First-principles data

LAK on r²SCAN geometries run on amorphous InGaZnO4 quenched at 270 K/ps, H that isn't a hydroxyl's at an O vacancy holding one H (charge 0; with one electron trapped on metals) (remark: not checked against measurements; a learned potential made the glass; such forms are almost never the stable ones; some sites may ionize in a larger cell; some sites aren't minima in HSE06; some sites have a separate and much higher structure than the next lower charge's) finished: A_iso, ¹H (mean, 4 sites bonded to 2 Zn) = 38 MHz